Computed values

When hexagonal PdS2 (palladium disulfide) in P6_3/mmc, no. 194 is calculated with PBE (remark: doubtful: it includes the strain energy of another functional's geometry), the energy relative to the Pbca structure is 338.3 meV/atom.